Computed values

rhombohedral PbMg3S4 in R3m, no. 160, at 2 GPa by BLYP -> electron effective mass 0.83 mₑ
WMo3Te8 in Imm2, at 3 GPa by rev-vdW-DF2 (remark: doubtful) -> electron effective mass 0.42 mₑ